polar orthorhombic (Pca21) Hf0.5Zr0.5O2 with Sc on 12.5% of the cation sites and Ta on 12.5% of the cation sites, stress-free, one quasi-random Hf12Zr12Sc4Ta4O64 cell, uniform polarization reversal with oxygen crossing the cation planes, through Pbcm by DFT-PBEsol (remark: not checked against measurements) => energy barrier to polarisation reversal, ΔEb 142.0 meV per formula unit, energy difference between the reversed and initial states at fixed dopant positions 0.6 meV per formula unit, spontaneous polarization Ps (half the switched charge along c) 67.5 μC cm⁻²
strontium-doped ZrO₂ in the polar Pca2_1 phase, Sr on 3.12% of cation sites with compensating V_O on 1.56% of O sites, (111) epitaxial film, -3% biaxial strain, alloy modeled by one Zr₃₁SrO₆₃ SQS, polarization reversal of 32 formula units along the lowest path found without constraints by DFT-r2SCAN (remark: not checked against measurements; the path passes a structure below both polar states) => energy barrier to polarisation reversal, ΔEb 19.4 meV per formula unit
w-GaN:Nd with Nd at 8.33% of cation sites, fully relaxed, one Ga₄₄Nd₄N₄₈ SQS, uniform switching through the layered hexagonal (P6_3/mmc) structure by HSE06 on r2SCAN+rVV10 geometries (remark: not checked against measurements) => energy barrier to polarisation reversal, ΔEb 431.3 meV per formula unit
polar orthorhombic (Pca21) ZrO₂ with Ga on 3.12% of the cation sites and Nb on 3.12% of the cation sites, stress-free, one Zr₃₀GaNbO₆₄ SQS, homogeneous ferroelectric reversal along the tetragonal-mediated path by HSE06 on r2SCAN+rVV10 geometries (remark: not checked against measurements) => energy barrier to polarisation reversal, ΔEb 25.1 meV per formula unit
Hf₀.₅Zr₀.₅O₂ (Pca2₁) doped with Ti at 6.25% of the cation sublattice, (111) epitaxial film, +1% biaxial strain, alloy modeled by one Hf₁₅Zr₁₅Ti₂O₆₄ SQS, polarization reversal of 32 formula units along the lowest path found without constraints by DFT-PBEsol (remark: not checked against measurements) => energy barrier to polarisation reversal, ΔEb 45.2 meV per formula unit
wurtzite Al0.67Sc0.33N with Ge on 12.5% of the cation sites and compensating vacancies on 4.17% of the cation sites, stress-free, one quasi-random Al24Sc16Ge6N48 cell, uniform polarization reversal through the layered hexagonal structure by DFT (LDA) (remark: not checked against measurements) => energy barrier to polarisation reversal, ΔEb 71.4 meV per formula unit, energy difference between the reversed and initial states at fixed dopant positions -1.1 meV per formula unit, spontaneous polarization Ps (half the switched charge along c) 106.4 μC cm⁻²
polar orthorhombic (Pca21) ZrO2 with Ge on 6.25% of the cation sites, (111) film at -1% biaxial strain, one quasi-random Zr30Ge2O64 cell, lowest unconstrained path found for polarization reversal in 32 formula units by HSE06 on r2SCAN+rVV10 geometries (remark: not checked against measurements; the path passes a structure below both polar states) => energy barrier to polarisation reversal, ΔEb 0.6 meV per formula unit
wurtzite Al0.75Sc0.25N with P on 8.33% of the anion sites, stress-free, one quasi-random Al36Sc12P4N44 cell, lowest unconstrained path found for polarization reversal in 48 formula units by DFT-r2SCAN (remark: not checked against measurements) => energy barrier to polarisation reversal, ΔEb 69.5 meV per formula unit
wurtzite AlN with 16.7% Mg and 16.7% Si on the cation sublattice, zero stress, single Al₃₂Mg₈Si₈N₄₈ SQS, lowest-energy unconstrained switching path found, 48 f.u. reversed by DFT-PBEsol (remark: not checked against measurements) => energy barrier to polarisation reversal, ΔEb 80.6 meV per formula unit
wurtzite Al0.67Sc0.33N with Ga on 16.7% of the cation sites, (0001) film at 0% biaxial strain, one quasi-random Al24Sc16Ga8N48 cell, uniform polarization reversal through the layered hexagonal structure by HSE06 on r2SCAN+rVV10 geometries (remark: not checked against measurements) => energy barrier to polarisation reversal, ΔEb 268.1 meV per formula unit
wurtzite AlN with 8.33% Mg on the cation sublattice and 8.33% O on the anion sublattice, fully relaxed, one Al₄₄Mg₄N₄₄O₄ SQS, uniform switching through the layered hexagonal (P6_3/mmc) structure by DFT (LDA) (remark: not checked against measurements) => energy barrier to polarisation reversal, ΔEb 155.0 meV per formula unit, energy difference between the reversed and initial states at fixed dopant positions 0.7 meV per formula unit
polar orthorhombic (Pca21) HfO2 with Cd on 3.12% of the cation sites and compensating vacancies on 1.56% of the O sites, stress-free, one quasi-random Hf31CdO63 cell, uniform polarization reversal with oxygen crossing the cation planes, through Pbcm by r2SCAN+rVV10 (remark: not checked against measurements) => energy barrier to polarisation reversal, ΔEb 164.5 meV per formula unit, energy difference between the reversed and initial states at fixed dopant positions 0.0 meV per formula unit, spontaneous polarization Ps (half the switched charge along c) 66.0 μC cm⁻²
magnesium-doped Hf₀.₅Zr₀.₅O₂ in the polar Pca2_1 phase, Mg on 3.12% of cation sites with compensating V_O on 1.56% of O sites, biaxially strained (-2%) (001) film, single Zr₁₆Hf₁₅MgO₆₃ SQS, coherent polarization reversal, O-crossing path through Pbcm (cation planes traversed) by DFT-r2SCAN (remark: not checked against measurements) => energy barrier to polarisation reversal, ΔEb 138.6 meV per formula unit, energy difference between the reversed and initial states at fixed dopant positions 0.8 meV per formula unit, spontaneous polarization Ps (half the switched charge along c) 65.8 μC cm⁻²
manganese-doped HfO₂ in the polar Pca2_1 phase, Mn on 3.12% of cation sites with compensating V_O on 1.56% of O sites, mechanically free, single SQS configuration Hf₃₁MnO₆₃, uniform polarization flip, spacer layers turn polar and polar layers turn into spacers by r2SCAN+rVV10 (remark: not checked against measurements; another path to the same state is lower) => energy barrier to polarisation reversal, ΔEb 101.3 meV per formula unit
w-Ga₀.₇₅Sc₀.₂₅N:Al with Al at 16.7% of cation sites, fully relaxed, one Ga₂₈Sc₁₂Al₈N₄₈ SQS, uniform switching through the layered hexagonal (P6_3/mmc) structure by DFT (LDA) (remark: not checked against measurements) => energy barrier to polarisation reversal, ΔEb 214.3 meV per formula unit, energy difference between the reversed and initial states at fixed dopant positions 1.1 meV per formula unit
lutetium-doped HfO₂ in the polar Pca2_1 phase, Lu on 6.25% of cation sites with compensating V_O on 1.56% of O sites, stress-free, one Hf₃₀Lu₂O₆₃ SQS, homogeneous ferroelectric reversal, oxygen shifting across the cation planes via the Pbcm phase by DFT (LDA) (remark: not checked against measurements) => energy barrier to polarisation reversal, ΔEb 166.7 meV per formula unit, energy difference between the reversed and initial states at fixed dopant positions 2.3 meV per formula unit, spontaneous polarization Ps (half the switched charge along c) 66.8 μC cm⁻²